Calculated properties

When CuFe<sub>2</sub>Sc<sub>3</sub> (P4/mmm, #123) is calculated with PBEsol (remark: doubtful: the average over energy may be far from the value at the Fermi level itself, and can even change the other way), the near-Fermi-level density of states (DOS, window half-width ≈ 0.4 eV) is 1.057 states/eV per atom. When a neutral Ga-on-Si antisite in GaPtSi (P4/nmm, #129) (24-atom simulation cell, with respect to the elemental phases) is calculated with HSE06 (remark: doubtful: it includes the strain energy of another functional's geometry), the defect formation energy is -0.2 eV. We ran r2SCAN on Hf replacing Ti (site 4 of 5) in C<sub>2</sub>N<sub>4</sub>Ti<sub>5</sub>V (Cm, #8) (1 out of 15) and found that its near-Fermi-level density of states (DOS, window half-width ≈ 0.4 eV) is 0.364 states/eV per atom. We ran r2SCAN on a (0 1 0)-oriented Ag<sub>2</sub>BaS<sub>4</sub>V surface (I222, #23) (10.5 Å thick film) (remark: doubtful: it includes the strain energy of another functional's geometry) and found that its surface energy γ is 0.2 J/m^2. When AlAuScZn (F-43m, #216) is calculated with PET-MAD-S 1.6 (machine-learned potential), the K<sub>0</sub> is 97 GPa. We ran AM05 on the (010) surface of GaAl3P2Sb2 (Cm) (8.2 Å film) (remark: doubtful: it includes the strain energy of another functional's geometry) and found that its surface energy γ is 0.6 J/m^2. We ran r²SCAN+rVV10 on a (1 0 0)-oriented Au<sub>2</sub>CoZn<sub>5</sub> surface (I4/mmm, #139) (3.9 Å thick film) and found that its work function is 4.5 eV. We ran r2SCAN on B replacing N (site 6 of 7) in HfN<sub>7</sub>TiZr<sub>5</sub> (Cm, #8) (1 out of 21) and found that its lattice constant a is 5.574 Å, its length of lattice vector b is 3.219 Å, its cell parameter along the c axis is 18.44 Å, its average bond length at the dopant site (6 nearest neighbors) is 2.290 Å and its volumetric strain based on volume per atom is 1.003 %. We ran r²SCAN+SOC on a neutral Bi-on-Pd antisite (11-fold site) in Pd5BiAs (P4/mmm) (28-atom cell) and found that its near-Fermi-level density of states (DOS, window half-width ≈ 0.4 eV) is 0.498 states/eV per atom. When a film with its surfaces parallel to the (100) planes of Al<sub>3</sub>Ge<sub>2</sub>Sc<sub>2</sub> (about 10 Å thick, orientation given in the ordered crystal's axes, with magnesium in place of the outermost aluminum) is calculated with HSE06, the calculated VBM–CBM gap is 0.0 eV. We ran r2SCAN on Sb substituting for Ta in L12 TaCo3 (Pm-3m) (25% Sb) and found that its near-Fermi-level density of states (DOS, window half-width ≈ 0.4 eV) is 0.871 states/eV per atom. When a (1 0 0)-oriented Pb<sub>4</sub>Se<sub>2</sub>SnTe<sub>3</sub> surface (I4mm, #107) (4.4 Å thick film) is calculated with HSE06, the calculated VBM–CBM gap is 1.8 eV.